When Ca2 In1 O6 V1 [P21/c] is calculated with r2SCAN meta-GGA, the root-mean-square displacement of calcium atoms along a at 298 K is 0.088 Å, the rms vibrational amplitude of Ca in the b direction at 298 K is 0.083 Å, the square root of the c-axis mean-square displacement (MSD) of Ca at 298 K is 0.092 Å, the root-mean-square displacement of indium atoms along a at 298 K is 0.065 Å, the rms vibrational amplitude of In in the b direction at 298 K is 0.062 Å and the square root of the c-axis mean-square displacement (MSD) of In at 298 K is 0.062 Å. We ran r2SCAN meta-GGA on Ca1 Cu1 O3 Sr1 [C2/m] and found that its one-dimensional r.m.s. amplitude of vibration of strontium atoms at 298 K is 0.072 Å, its one-dimensional r.m.s. amplitude of vibration of calcium atoms at 298 K is 0.077 Å, its one-dimensional r.m.s. amplitude of vibration of copper atoms at 298 K is 0.068 Å and its one-dimensional r.m.s. amplitude of vibration of oxygen atoms at 298 K is 0.083 Å. We ran r²SCAN and r²SCAN+rVV10 on Ag4 Hf1 Te4 [I-42m] and found that its ε∞ is 7.85, its ε0 − ε∞ is 1.07, its refraction index is 2.80, its Δn is 0.000, its below-bandgap Fresnel reflectance is 0.225 and its electronic polarizability αe is 44.3 Å³ per formula unit. We ran r²SCAN+SOC on free carriers (electrons) in B2 Mg3 O8 Ti1 [Pmc21] (remark: The electrons are so heavy that they may hop rather than move in bands, which the calculation assumes) and found that its S (900 K, doping 1e+18 cm⁻³) is -789 uV/K, its S (900 K, doping 1e+19 cm⁻³) is -590 uV/K, its S (900 K, doping 1e+20 cm⁻³) is -392 uV/K and its S (900 K, doping 1e+21 cm⁻³) is -192 uV/K. We ran r2SCAN meta-GGA on CdZn7Se8 [F-43m] and found that its highest infrared-active longitudinal optical mode frequency is 243 1/cm. We ran r2SCAN meta-GGA on Ca2 Mo1 O6 Sn1 [P21/c] and found that its max. phonon frequency is 729 1/cm, its ⟨ωph⟩ is 334 1/cm, its Debye temperature from the mean phonon frequency is 641 K, its largest gap in the phonon spectrum is 43 1/cm, its ZPVE is 62.1 meV/atom and its specific isochoric heat capacity cv at T = 298 K is 0.505 J/(g K). We ran r2SCAN meta-GGA on Au1 Bi2 Gd1 O6 [P2/m] (at 300 K) and found that its frequency below which phonons contribute 50% of κL is 44 1/cm and its frequency below which phonons contribute 90% of κL is 128 1/cm. We ran r2SCAN meta-GGA on rutile SnO2 [P42/mnm] and found that its orientation-averaged linear CTE (1000 K) is 5.3 ppm/°C and its orientation-averaged linear CTE (1300 K) is 5.4 ppm/°C.